{"compound": "cubic CoSi", "space_group": "P2₁3, #198", "system": "P at an interstitial site (Pᵢ), most stable site, P takes a site of Si and pushes that atom out, P next to 6 Co and 2 Si, one Si atom moved from its own site to a site of Co, host Co displaced off the lattice sites, P taken from PH3 with release of H2", "method": "r2SCAN meta-GGA", "remark": "not checked against measurements", "E_sol (no ZPE) [eV]": 5.92, "ZPE-corrected solution energy [eV]": 5.76}
{"compound": "tetragonal IrO₂", "space_group": "P4₂/mnm, #136", "system": "In replacing Ir (In_Ir)", "method": "RPBE on r²SCAN geometries", "remark": "not checked against measurements", "heat of solution of indium (references: bulk In and bulk Ir) [eV]": -1.42}
{"compound": "hexagonal MoP", "space_group": "P-6m2, #187", "system": "C at an interstitial site (Cᵢ), most stable site, C taken from diamond", "method": "PBEsol on rescaled r²SCAN geometries", "remark": "not checked against measurements", "E_sol (no ZPE) [eV]": 3.82}
{"compound": "W", "space_group": "Pm-3n", "system": "interstitial P, most stable site, P next to 5 W, P taken from P2 gas", "method": "r²SCAN+rVV10 on rescaled r²SCAN geometries", "remark": "not checked against measurements", "E_sol (no ZPE) [eV]": 2.89, "energy of solution corrected for zero-point vibrations using r2SCAN frequencies [eV]": 2.95}
{"compound": "hexagonal MoC", "space_group": "P-6m2, #187", "system": "Pd replacing Mo (Pd_Mo)", "method": "PBEsol on r²SCAN geometries", "remark": "not checked against measurements", "heat of solution of palladium (references: bulk Pd and bulk Mo) [eV]": 3.13}
{"compound": "amorphous Hf₂Si₂O₅N₂ network", "system": "one N2 molecule, at one cell's lowest site, centred 2.39 Å from the nearest atom of the undisturbed glass, closest contact N to Hf 2.45 Å", "method": "PBE0-D3(BJ) on r²SCAN+rVV10 geometries", "remark": "not checked against measurements; a learned potential made the glass", "incorporation energy E_inc (free-gas reference, negative means bound) [eV]": 0.14}
{"compound": "an extra Ir atom in amorphous Zr2Al2O7", "system": "charge +1, Fermi level at mid-gap, mean over cells' lowest sites", "method": "PBEsol on r²SCAN geometries", "remark": "not checked against measurements; a learned potential made the glass", "E_sol (ref. bulk Ir) [eV]": 2.77, "E_sol (ref. free Ir atom) [eV]": -5.60}
{"compound": "trigonal Ta₂N", "space_group": "P-31m, #162", "system": "Ar at an interstitial site (Arᵢ), most stable site, Ar taken from Ar gas", "method": "RPBE on rescaled r²SCAN geometries", "remark": "not checked against measurements; the lowest interstitial has a host atom off its site, which may take a high barrier to reach; in the undisturbed crystal it would dissolve less, bind to vacancies more strongly and perhaps move faster", "E_sol (no ZPE) [eV]": 12.10, "energy of solution corrected for zero-point vibrations using r2SCAN frequencies [eV]": 12.15}
{"compound": "Au interstitial in a-Ru₅₀Ti₅₀", "system": "relaxed from the largest voids, mean over sites", "method": "PBEsol on r²SCAN geometries", "remark": "not checked against measurements; a learned potential made the glass", "E_sol (ref. bulk Au) [eV]": -0.08}
{"compound": "tetragonal Nb₄N₃", "space_group": "I4/mmm, #139", "system": "In at an interstitial site (Inᵢ)", "method": "optB86b-vdW on r²SCAN geometries", "remark": "not checked against measurements", "dissolution energy of In, referenced to bulk In [eV]": 7.30}
{"compound": "cubic Mo₃Al", "space_group": "Pm-3n, #223", "system": "Li replacing Al (Li_Al)", "method": "RPBE on r²SCAN geometries", "remark": "not checked against measurements", "heat of solution of lithium (references: bulk Li and bulk Al) [eV]": 1.96}
{"compound": "amorphous GeSe2", "system": "one He atom, at one cell's lowest site, centred 3.69 Å from the nearest atom of the undisturbed glass, closest contact He to Se 3.70 Å", "method": "r²SCAN on r²SCAN+rVV10 geometries", "remark": "not checked against measurements; a learned potential made the glass", "incorporation energy E_inc (free-gas reference, negative means bound) [eV]": 0.00}
{"compound": "amorphous MgAl₂O₄ network", "system": "one He atom, at one cell's lowest site, centred 2.47 Å from the nearest atom of the undisturbed glass, closest contact He to Al 2.49 Å", "method": "r²SCAN on r²SCAN+rVV10 geometries", "remark": "not checked against measurements; a learned potential made the glass", "incorporation energy E_inc (free-gas reference, negative means bound) [eV]": 0.29}
{"compound": "cubic NiSi₂", "space_group": "Fm-3m, #225", "system": "O at an interstitial site (Oᵢ), most stable site, O next to 2 Si and 1 Ni, O taken from O2 gas", "method": "PBEsol on rescaled r²SCAN geometries", "remark": "not checked against measurements", "E_sol (no ZPE) [eV]": -0.99, "energy of solution corrected for zero-point vibrations using r2SCAN frequencies [eV]": -0.94}
{"compound": "cubic Pd", "space_group": "Fm-3m, #225", "system": "P bound to a monovacancy, P next to 8 Pd, including the vacancy's formation, P taken from PH3 with release of H2", "method": "PBEsol on rescaled r²SCAN geometries", "remark": "not checked against measurements; run without spin, though r2SCAN would give the crystal moments", "E_sol (no ZPE) [eV]": -1.23, "energy of solution corrected for zero-point vibrations using r2SCAN frequencies [eV]": -1.43}
{"compound": "trigonal Ni₂Al₃", "space_group": "P-3m1, #164", "system": "Au replacing Al (Au_Al), the lowest of the inequivalent sites, rich limits set by the pure elements or spontaneous vacancies, ignoring other compounds", "method": "r2SCAN meta-GGA", "remark": "not checked against measurements", "defect formation energy of dissolved Au, Ni-rich chemical potentials, bulk Au reference [eV]": 0.12, "defect formation energy of dissolved Au, Al-rich chemical potentials, bulk Au reference [eV]": 1.19}
{"compound": "WN", "space_group": "Pm-3m", "system": "Hf on W's site", "method": "r2SCAN meta-GGA", "remark": "not checked against measurements", "heat of solution of hafnium (references: bulk Hf and bulk W) [eV]": -1.11}
{"compound": "trigonal Ta₂C", "space_group": "P-3m1, #164", "system": "N bound to the C vacancy, N next to 6 Ta, including the vacancy's formation, N taken from N2 gas, removed C referred to the pure element", "method": "PBEsol on rescaled r²SCAN geometries", "remark": "not checked against measurements", "E_sol (no ZPE) [eV]": -1.14, "energy of solution corrected for zero-point vibrations using r2SCAN frequencies [eV]": -1.12}
{"compound": "tetragonal Ru₂Al₃", "space_group": "I4/mmm, #139", "system": "Fe replacing Al (Fe_Al), the lowest of the inequivalent sites", "method": "PBEsol on r²SCAN geometries", "remark": "not checked against measurements", "heat of solution of iron (references: bulk Fe and bulk Al) [eV]": 1.59}
{"compound": "Ta4N5", "space_group": "I4/m", "system": "Y on Ta's site", "method": "RPBE on r²SCAN geometries", "remark": "not checked against measurements", "heat of solution of yttrium (references: bulk Y and bulk Ta) [eV]": -0.33}
{"compound": "orthorhombic IrSi", "space_group": "Pnma, #62", "system": "Mn replacing Ir (Mn_Ir)", "method": "r2SCAN meta-GGA", "remark": "not checked against measurements", "heat of solution of manganese (references: bulk Mn and bulk Ir) [eV]": 0.40}
{"compound": "WSi2", "space_group": "I4/mmm", "system": "C trapped at a vacancy of Si, C next to 1 Si and 4 W, including the vacancy's formation, C taken from CH4 with release of H2, removed Si referred to the pure element", "method": "r2SCAN meta-GGA", "remark": "not checked against measurements; vacancy energies converge slowly with the cell's size in this crystal", "E_sol (no ZPE) [eV]": 5.10, "ZPE-corrected solution energy [eV]": 4.50}
{"compound": "hexagonal NbSi₂", "space_group": "P6₂22, #180", "system": "vanadium replacing Si, rich limits set by the pure elements or spontaneous vacancies, ignoring other compounds", "method": "r2SCAN meta-GGA", "remark": "not checked against measurements", "defect formation energy of dissolved V, Nb-rich chemical potentials, bulk V reference [eV]": 0.69, "defect formation energy of dissolved V, Si-rich chemical potentials, bulk V reference [eV]": 1.50}
{"compound": "Mo_i in a-SiN:H ([H] = 20 at.%)", "system": "charge +2, Fermi level at mid-gap, mean over cells' lowest sites", "method": "r2SCAN meta-GGA", "remark": "not checked against measurements; the glass is a bond-switching model; the glass settled further in some cells", "E_sol (ref. free Mo atom) [eV]": -1.36}